First-principles data

When CoF3 [P4/mbm] is calculated with r2SCAN+U (remark: has imaginary modes), the most imaginary phonon frequency is -61 cm-1, the highest phonon frequency is 677 cm-1 and the highest longitudinal phonon frequency at gamma is 677 cm-1.

When bismuth telluride [C2/m] is calculated with r2SCAN+rVV10 (remark: has imaginary modes), the most imaginary phonon frequency is -15 cm-1 and the highest phonon frequency is 146 cm-1.

When Sr2La2CoW2O12 [R-3m] is calculated with r2SCAN+U (remark: has imaginary modes), the most imaginary phonon frequency is -190 cm-1 and the highest phonon frequency is 872 cm-1.

We ran r²SCAN on Ti2Cu3 [P4/nmm] (remark: has imaginary modes) and found that its most imaginary phonon frequency is -36 cm-1 and its highest phonon frequency is 322 cm-1.

When SrSnSe2 [Cm] is calculated with r2SCAN+rVV10 (remark: has imaginary modes), the most imaginary phonon frequency is -65 cm-1, the highest phonon frequency is 188 cm-1 and the highest longitudinal phonon frequency at gamma is 188 cm-1.

When Cs2TlCl5 [Pnma] is calculated with r2SCAN+rVV10 (remark: has imaginary modes), the most imaginary phonon frequency is -13 cm-1, the highest phonon frequency is 279 cm-1 and the highest longitudinal phonon frequency at gamma is 279 cm-1.

We ran r2SCAN+U on Sr3FeSbO7 [I4mm] (remark: has imaginary modes) and found that its most imaginary phonon frequency is -104 cm-1, its highest phonon frequency is 850 cm-1 and its highest longitudinal phonon frequency at gamma is 790 cm-1.

We ran r²SCAN on Ba5Sb2O10 [Cmc21] (remark: has imaginary modes) and found that its most imaginary phonon frequency is -68 cm-1 and its highest phonon frequency is 735 cm-1.

When TlTaSe3 [Pnma] is calculated with r2SCAN+rVV10 (remark: has imaginary modes), the most imaginary phonon frequency is -27 cm-1, the highest phonon frequency is 281 cm-1 and the highest longitudinal phonon frequency at gamma is 281 cm-1.

When BaCoTe2O8 [C2/m] is calculated with r2SCAN+U (remark: has imaginary modes), the most imaginary phonon frequency is -42 cm-1, the highest phonon frequency is 827 cm-1 and the highest longitudinal phonon frequency at gamma is 824 cm-1.

We ran r2SCAN+rVV10 on SrV2O2F8 [C2/m] (remark: has imaginary modes) and found that its most imaginary phonon frequency is -48 cm-1, its highest phonon frequency is 1138 cm-1 and its highest longitudinal phonon frequency at gamma is 1138 cm-1.

We ran r2SCAN+U on SrCr(AsO4)2 [C2/m] (remark: has imaginary modes) and found that its most imaginary phonon frequency is -57 cm-1, its highest phonon frequency is 924 cm-1 and its highest longitudinal phonon frequency at gamma is 921 cm-1.

When Sr3Fe2TeO9 [P-3c1] is calculated with r2SCAN+U (remark: has imaginary modes), the most imaginary phonon frequency is -31 cm-1, the highest phonon frequency is 766 cm-1 and the highest longitudinal phonon frequency at gamma is 766 cm-1.

When SrTa2N4 [Cmcm] is calculated with r²SCAN (remark: has imaginary modes), the most imaginary phonon frequency is -197 cm-1, the highest phonon frequency is 880 cm-1 and the highest longitudinal phonon frequency at gamma is 880 cm-1.

We ran r²SCAN on strontium zinc oxide [Pna2_1] (remark: has imaginary modes) and found that its most imaginary phonon frequency is -23 cm-1, its highest phonon frequency is 587 cm-1 and its highest longitudinal phonon frequency at gamma is 587 cm-1.

When SrYAuSe3 [P2_1/m] is calculated with r2SCAN+rVV10 (remark: has imaginary modes), the most imaginary phonon frequency is -17 cm-1, the highest phonon frequency is 229 cm-1 and the highest longitudinal phonon frequency at gamma is 226 cm-1.

We ran r²SCAN on CaSn2O4 [Imma] (remark: has imaginary modes) and found that its most imaginary phonon frequency is -78 cm-1, its highest phonon frequency is 642 cm-1 and its highest longitudinal phonon frequency at gamma is 642 cm-1.

We ran r²SCAN on TlBa2SbO6 [Fm-3m] (remark: has imaginary modes) and found that its most imaginary phonon frequency is -108 cm-1.

We ran r²SCAN on SrCuScSeS2 [Cmcm] (remark: has imaginary modes) and found that its most imaginary phonon frequency is -31 cm-1, its highest phonon frequency is 327 cm-1 and its highest longitudinal phonon frequency at gamma is 327 cm-1.

When BaLaAgTeSe2 [Cmcm] is calculated with r2SCAN+rVV10 (remark: has imaginary modes), the most imaginary phonon frequency is -24 cm-1, the highest phonon frequency is 184 cm-1 and the highest longitudinal phonon frequency at gamma is 184 cm-1.

We ran r²SCAN on SrCaSi2P4 [I-4] (remark: has imaginary modes) and found that its most imaginary phonon frequency is -49 cm-1, its highest phonon frequency is 534 cm-1 and its highest longitudinal phonon frequency at gamma is 534 cm-1.

When Sr3SnS4 [I4/mmm] is calculated with r2SCAN+rVV10 (remark: has imaginary modes), the most imaginary phonon frequency is -136 cm-1, the highest phonon frequency is 286 cm-1 and the highest longitudinal phonon frequency at gamma is 286 cm-1.

We ran r2SCAN+U on CaWBO5 [C2/c] (remark: has imaginary modes) and found that its most imaginary phonon frequency is -76 cm-1, its highest phonon frequency is 998 cm-1 and its highest longitudinal phonon frequency at gamma is 977 cm-1.

We ran r²SCAN on Ba7Al13 [P-3m1] (remark: has imaginary modes) and found that its most imaginary phonon frequency is -21 cm-1 and its highest phonon frequency is 311 cm-1.